Calculated properties

Calculations on a bilayer of MoSiGeN4 (N-Ge-N-Mo-N-Si-N from the bottom) on MoSiGeN4 (N-Si-N-Mo-N-Ge-N from the bottom) with its upper layer shifted 1/6 of the cell's long diagonal from AbBcBbA AcCbCcA stacking (sites lettered from the bottom, anions in capitals, AbBcBbA BaAcAaB is at 1/3) with r2SCAN+rVV10 (remark: not checked against measurements) yield an energy relative to AbBcBbA BaAcAaB stacking of 57.39 meV per unit cell and an interlayer spacing d (between the facing atomic planes) of 3.107 angstrom.
With r2SCAN+rVV10, we obtain for an antiparallel bilayer of MoGe2N4 with its upper layer shifted 7/12 of the cell's long diagonal from AbBcBbA AcCbCcA stacking (sites lettered from the bottom, anions in capitals, AbBcBbA BaAcAaB is at 1/3) (remark: not checked against measurements) an energy relative to AbBcBbA BaAcAaB stacking of 49.89 meV per unit cell and an interlayer spacing d (between the facing atomic planes) of 2.978 angstrom.